Simulation summary

CH₃C(CH₃)C(CH₃)CH₃/Ru(0001) adsorption system by optB88-vdW//rev-vdW-DF2 (remark: the same calculation in rev-vdW-DF2 missed its lab check on binding energies) -> free energy of adsorption with harmonic vibrational contributions at 200 °C and 10 Pa 0.21 eV, free energy of adsorption with harmonic vibrational contributions at 300 °C and 10 Pa 0.50 eV, free energy of adsorption with harmonic vibrational contributions at 400 °C and 10 Pa 0.79 eV
SiF2(CH3)2 adsorbed on W(110) by r²SCAN+rVV10//rev-vdW-DF2 (remark: the same calculation in rev-vdW-DF2 missed its lab check on binding energies) -> free energy of adsorption with harmonic vibrational contributions at 200 °C and 10 Pa 0.60 eV, free energy of adsorption with harmonic vibrational contributions at 300 °C and 10 Pa 0.84 eV, free energy of adsorption with harmonic vibrational contributions at 400 °C and 10 Pa 1.07 eV
surface-bound MoO₂I₂ on silicon-terminated tetragonal MoSi₂(112) by RPBE//rev-vdW-DF2 (remark: the same calculation in rev-vdW-DF2 missed its lab check on binding energies; the surface itself rearranges; some starts fell apart, so it may be short-lived) -> free energy of adsorption with harmonic vibrational contributions at 200 °C and 10 Pa 0.03 eV, free energy of adsorption with harmonic vibrational contributions at 300 °C and 10 Pa 0.33 eV, free energy of adsorption with harmonic vibrational contributions at 400 °C and 10 Pa 0.62 eV
CH₂NH adsorbed on the Al/Co termination of CoAl(110) by r²SCAN+rVV10//rev-vdW-DF2 (remark: the same calculation in rev-vdW-DF2 missed its lab check on binding energies; the slab's lower magnetic state isn't used) -> free energy of adsorption with harmonic vibrational contributions at 200 °C and 10 Pa -1.05 eV, free energy of adsorption with harmonic vibrational contributions at 300 °C and 10 Pa -0.77 eV, free energy of adsorption with harmonic vibrational contributions at 400 °C and 10 Pa -0.50 eV
Al(CH₃CH(CH₂)CH₃)F₂ bound to the Al termination of γ-TiAl(110) by rev-vdW-DF2 (remark: this method missed its lab check on binding energies) -> free energy of adsorption with harmonic vibrational contributions at 200 °C and 10 Pa -0.65 eV, free energy of adsorption with harmonic vibrational contributions at 300 °C and 10 Pa -0.37 eV, free energy of adsorption with harmonic vibrational contributions at 400 °C and 10 Pa -0.09 eV
PF₃ adsorbate on Mo₃Si(110), Si-terminated by optB88-vdW//rev-vdW-DF2 (remark: the same calculation in rev-vdW-DF2 missed its lab check on binding energies) -> free energy of adsorption with harmonic vibrational contributions at 200 °C and 10 Pa -0.16 eV, free energy of adsorption with harmonic vibrational contributions at 300 °C and 10 Pa 0.09 eV, free energy of adsorption with harmonic vibrational contributions at 400 °C and 10 Pa 0.34 eV
CH₂CHOH/Mo(110) adsorption system by r²SCAN+rVV10//rev-vdW-DF2 (remark: the same calculation in rev-vdW-DF2 missed its lab check on binding energies) -> free energy of adsorption with harmonic vibrational contributions at 200 °C and 10 Pa -0.79 eV, free energy of adsorption with harmonic vibrational contributions at 300 °C and 10 Pa -0.51 eV, free energy of adsorption with harmonic vibrational contributions at 400 °C and 10 Pa -0.23 eV
Al(N(CH3)2)F2 adsorbed on Al/Rh-terminated RhAl(110) by RPBE//rev-vdW-DF2 (remark: the same calculation in rev-vdW-DF2 missed its lab check on binding energies) -> free energy of adsorption with harmonic vibrational contributions at 200 °C and 10 Pa 0.18 eV, free energy of adsorption with harmonic vibrational contributions at 300 °C and 10 Pa 0.46 eV, free energy of adsorption with harmonic vibrational contributions at 400 °C and 10 Pa 0.75 eV